First-principles data

When a surface Ti atom (bonded to 5 O, and to N of the adsorbate; 0.7 Å below the adsorbate-free surface's top heavy atom) beside the adsorbed product of the step Hf(NMe2)3* → Hf(NMe2)2* + NMe2* (earlier: Hf(NMe2)4 dissociates at its bond to NMe2) on bare (101) surface of anatase TiO2 (areal coverage of 0.86 per square nanometer) is calculated with r2SCAN ΔSCF on r2SCAN+rVV10 geometries (remark: its lab check passed, but had no case like this; the product may have lower forms; less sure for a transition metal in a compound), the Ti 2p3/2 core-level shift excluding final-state screening, relative to the same line of the substrate is -0.44 eV.